First-principles data

MnHg3Se4 (P-43m, cubic), Au at the Mn position, 1 in 4 by DFT-r2SCAN -> N(E) within ~0.4 eV of E_F 0.203 states/eV per atom, spin polarisation of the electronic states near the Fermi level 46.71 %, cell spin magnetic moment 13.99 μ_B, highest spin moment of any atom 4.327 μ_B
RhPt3 (Pm-3m, cubic), Pd at the Pt position, 3.7% Pd by DFT-HSE06 -> N(E) within ~0.4 eV of E_F 1.236 states/eV per atom
Hf2CN (R3m, rhombohedral), neutral C monovacancy, 28-atom cell by DFT-PBEsol -> N(E) within ~0.4 eV of E_F 0.414 states/eV per atom
Mg4Ag2Cu (R-3m), Ca substituting for Mg (11-fold site), 1 in 16 by DFT-PBEsol -> N(E) within ~0.4 eV of E_F 0.345 states/eV per atom
Ta4SiSe8 (F-43m, cubic) by MVS -> N(E) within ~0.4 eV of E_F 0.567 states/eV per atom
BaPtZn3 (I4mm, tetragonal) by DFT (LDA) -> N(E) within ~0.4 eV of E_F 0.486 states/eV per atom
Cr3WMo2C6 (P3m1, trigonal) by DFT-PBEsol -> N(E) within ~0.4 eV of E_F 0.295 states/eV per atom, G_H 256.5 GPa, polycrystalline Young's modulus (Hill) 625.0 GPa, single-crystal elastic constant C11 645.3 GPa, single-crystal elastic constant C12 209.5 GPa, single-crystal elastic constant C13 193.4 GPa
W2IrPt (P4/mmm), neutral Pt vacancy, 36-atom cell by DFT-HSE06 -> N(E) within ~0.4 eV of E_F 0.465 states/eV per atom